First-principles data

Within HSE06-D3(BJ)//r2SCAN+rVV10 with a ωB97M-V cluster correction, the etch step (*O)3SiF + HF(g) + iPrOH(g) → (*O)2SiF2 + *OH + CH3(CH(CH3)(OH))(g) (HF breaking the Si-O back bond, with iPrOH as the proton's relay) on amorphous SiO2 with a surface OH density of 4.1 nm⁻² (at the Si that starts bonded to F at 1.58, O at 1.60, O at 1.61 and O at 1.63 Å, whose 1.61 Å bond breaks, 1.45 nm² cell) (remark: r2SCAN+rVV10 missed its lab check on barriers; one patch of a glass that a learned potential made; one site of one small amorphous model; the reference surface relaxed to a lower form; the surface is metastable, as it has a lower form) is found to have an activation barrier relative to the adsorbed reactants of 0.85 eV, a saddle-point energy relative to the separated-reactant asymptote of -0.36 eV and a reverse barrier height measured from the adsorbed product state of 1.66 eV.

Within rev-vdW-DF2//r2SCAN+rVV10, the reaction SiH4(g) + H* → SiH3* + H2(g) (exchange with a surface group; the molecule's Si atom gives one of its own H atoms to the leaving group, and takes the surface's) at a surface Si atom on H-terminated Si(001)-(2×1) under +3.0% in-plane strain (2.51 nm² cell) (remark: not checked against measurements) is found to have an activation barrier relative to the adsorbed state of 2.21 eV, a ΔETS with reactants at infinite separation as reference of 1.99 eV, an activation energy of the reverse reaction starting from the adsorbed products of 2.22 eV and an overall energy barrier including desorption (largest rise from any state to a later one) of 2.21 eV.